{"compound": "LiPb2Br5", "space_group": "C2/c", "method": "r2SCAN", "electronic contribution to the dielectric constant from r2SCAN": 5.21}
{"compound": "potassium metaphosphate (KPO3)", "space_group": "Pnma, #62", "method": "r2SCAN", "electronic contribution to the dielectric constant from r2SCAN": 2.20}